[GGA-PBEsol] HfTiSi2O8 (space group P3): E_f = -2.93 eV/atom
[vdW-DF2] Ir2CoNi13 (space group P4/mmm, no. 123) (remark: doubtful: it includes the strain energy of another functional's geometry): E_f = 0.19 eV/atom
[GGA-PBEsol] CoPdSi4 (space group P4/mmm): E_f = -0.46 eV/atom
[AM05] LiAg2NbSe4 (space group P-42m): E_f = -0.56 eV/atom